compound, system, method, remark, QTAIM charge of the attacked S center [e], q_Bader(leaving S) [e]
amorphous GeS2, "reaction S-S + HCl → S-Cl + H-S of one molecule with one S-S bond, at one 2.06 Å bond picked as typical, with the attacked S bonded to 1 S and 1 Ge, and the leaving S to 1 S and 1 Ge at an angle of 94° to the bond, before the molecule comes", r2SCAN+rVV10, a learned potential made the glass, -0.33, -0.32